DFT results

1. TaWS₃Se, isolated sheet, -1% in-plane uniaxial strain perpendicular to the shortest lattice vector: RPBE electronic density of states near the Fermi level (within about 0.2 eV) 0.492 states/eV per atom
2. V₃Co₃SnGeSi₂ (Pm, #6), lattice fixed to that of Mo₃Co₃SnGeSi₂: LDA electronic density of states near the Fermi level (within about 0.2 eV) 1.016 states/eV per atom, largest atomic spin magnetic moment 0.077 μB
3. ordered Nb₀.₂₅Ta₀.₇₅P (Pm, #6), uniaxial strain ε = +2.4% along [100]: PBE electronic density of states near the Fermi level (within about 0.2 eV) 0.442 states/eV per atom, E(ε) − E(0) 3.001 meV atom⁻¹, tension-positive uniaxial stress 1.725 GPa
4. InNaO (P4/mmm, #123), biaxial ε_∥ = -1%, (001) plane: PBE electronic density of states near the Fermi level (within about 0.2 eV) 0.211 states/eV per atom, Fermi-surface average of v_F 6.174 10⁵ m/s
5. Si₂CGe (P3m1, #156), 2 GPa: PBEsol electronic density of states near the Fermi level (within about 0.2 eV) 0.260 states/eV per atom, Fermi-surface average of v_F 5.916 10⁵ m/s
6. Ti4VCN4 (R3m), -1% uniaxial strain along [0001]: r2SCAN electronic density of states near the Fermi level (within about 0.2 eV) 0.446 states/eV per atom
7. Au₃NiSn₄ (P3̄m1, #164): rSCAN electronic density of states near the Fermi level (within about 0.2 eV) 0.325 states/eV per atom
8. ZnNiTe₂ (P3̄m1, #164): PBE electronic density of states near the Fermi level (within about 0.2 eV) 0.585 states/eV per atom, Fermi-surface average of v_F 6.045 10⁵ m/s
9. ordered Si₀.₅Ge₀.₂₅Sn₀.₂₅ (R3m, #160), uniaxial strain ε = -1% along [0001]: PBEsol electronic density of states near the Fermi level (within about 0.2 eV) 0.056 states/eV per atom
10. PbZn2Ge2 (I4/mmm): PBE electronic density of states near the Fermi level (within about 0.2 eV) 0.300 states/eV per atom
11. Rh: PBE electronic density of states near the Fermi level (within about 0.2 eV) 1.265 states/eV per atom, Fermi-surface average of v_F 6.235 10⁵ m/s, G_H 150.0 GPa, modulus of elasticity (Hill average) 375.4 GPa, c11 401.3 GPa, c12 176.8 GPa [experiment: shear modulus 150 GPa (fcc, 293 K), Young's modulus 378 GPa (fcc, 293 K, dynamic), C11 413 GPa (fcc, 300 K), C12 194 GPa (fcc, 300 K)]
12. Ca₃SiGe₅ (R3, #146), biaxial ε_∥ = -0.8%, (0001) plane: LDA electronic density of states near the Fermi level (within about 0.2 eV) 0.118 states/eV per atom
13. β′-AgZn (Pm-3m), +1% uniaxial strain along [111]: r2SCAN electronic density of states near the Fermi level (within about 0.2 eV) 0.236 states/eV per atom, Fermi-surface average of v_F 15.18 10⁵ m/s, E(ε) − E(0) 0.836 meV atom⁻¹, tension-positive uniaxial stress 1.679 GPa
14. CdSnO2 (P4/nmm), at 6 GPa: PBE electronic density of states near the Fermi level (within about 0.2 eV) 0.199 states/eV per atom
15. NiAs-type PtPb, biaxial ε_∥ = -0.5%, (101̄0) plane: PBEsol electronic density of states near the Fermi level (within about 0.2 eV) 0.475 states/eV per atom, Fermi-surface average of v_F 8.112 10⁵ m/s, E(ε) − E(0) 0.652 meV atom⁻¹, mean in-plane normal stress in the tension-positive convention -0.838 GPa
16. SnReTe₄ (P6̄m2, #187): AM05 electronic density of states near the Fermi level (within about 0.2 eV) 0.728 states/eV per atom
17. HgCoO₂ (R3m, #160): TPSS (remark: not the ground state) electronic density of states near the Fermi level (within about 0.2 eV) 0.336 states/eV per atom, Fermi-surface average of v_F 2.179 10⁵ m/s, spin polarisation near the Fermi level 69.70 %, largest atomic spin magnetic moment 0.957 μB
18. Ni₂RuCuAl₂ (P4̄m2, #115): PW91 electronic density of states near the Fermi level (within about 0.2 eV) 0.825 states/eV per atom
19. NbNiSi (F4̄3m, #216), lattice fixed to that of MoNiSi: PBEsol electronic density of states near the Fermi level (within about 0.2 eV) 0.851 states/eV per atom, Fermi-surface average of v_F 3.380 10⁵ m/s, largest atomic spin magnetic moment 0.000 μB
20. Ag₅NiSn₂ (Pmm2, #25), shear strain of +4.5% between the [001] and [010] directions: r2SCAN electronic density of states near the Fermi level (within about 0.2 eV) 0.342 states/eV per atom, E(ε) − E(0) 1.634 meV atom⁻¹, τ_shear 0.692 GPa
21. Pd₂PtNi₅ (Cmmm, #65): r2SCAN electronic density of states near the Fermi level (within about 0.2 eV) 1.206 states/eV per atom, spin polarisation near the Fermi level -76.49 %, largest atomic spin magnetic moment 0.878 μB
22. PdCo₂ (P3̄m1, #164): PW91 electronic density of states near the Fermi level (within about 0.2 eV) 0.829 states/eV per atom, Fermi-surface average of v_F 3.879 10⁵ m/s, spin polarisation near the Fermi level -60.04 %, largest atomic spin magnetic moment 1.800 μB
23. AuCu3-type ScGa₃: PBE (remark: doubtful) electronic density of states near the Fermi level (within about 0.2 eV) 0.465 states/eV per atom, Fermi-surface average of v_F 5.940 10⁵ m/s
24. TiNiGeV (Pmn2₁, #31): r2SCAN electronic density of states near the Fermi level (within about 0.2 eV) 0.921 states/eV per atom
25. ordered ZrS₀.₅SeTe₀.₅, isolated sheet, +1% equibiaxial in-plane strain: PBEsol (remark: doubtful) electronic density of states near the Fermi level (within about 0.2 eV) 0.111 states/eV per atom
26. As₂P₅I₃ (Cm, #8), 4 GPa: PBE+D3(BJ) (remark: doubtful) electronic density of states near the Fermi level (within about 0.2 eV) 0.327 states/eV per atom
27. HfCoNiSi2 (I-4m2), +1.2% biaxial strain in the (110) plane: RPBE electronic density of states near the Fermi level (within about 0.2 eV) 0.596 states/eV per atom, spin polarisation near the Fermi level 7.83 %, largest atomic spin magnetic moment 0.473 μB
28. HfNbN2 (P4/mmm): PBEsol electronic density of states near the Fermi level (within about 0.2 eV) 0.440 states/eV per atom, Fermi-surface average of v_F 8.397 10⁵ m/s
29. Pb₂FeNbO₆ (P4/mmm, #123), biaxial ε_∥ = +0.8%, (001) plane: r2SCAN electronic density of states near the Fermi level (within about 0.2 eV) 0.104 states/eV per atom, spin polarisation near the Fermi level -58.09 %, largest atomic spin magnetic moment 4.098 μB, E(ε) − E(0) 1.409 meV atom⁻¹, mean in-plane normal stress in the tension-positive convention 2.447 GPa [experiment: unstrained PbFe0.5Nb0.5O3 (alloy, rhombohedral perovskite, R3): ordered moment 0.8 μB (polycrystal, for Fe, 77 K, neutron diffraction)]
30. Hf₃VCN₃ (I4mm, #107), biaxial ε_∥ = +1%, (001) plane: LDA (remark: doubtful) electronic density of states near the Fermi level (within about 0.2 eV) 0.457 states/eV per atom
31. hcp Pb (P63/mmc): PBE electronic density of states near the Fermi level (within about 0.2 eV) 0.563 states/eV per atom
32. MoSi2-type Au₂Al, 4 GPa: PBEsol electronic density of states near the Fermi level (within about 0.2 eV) 0.234 states/eV per atom, Fermi-surface average of v_F 11.59 10⁵ m/s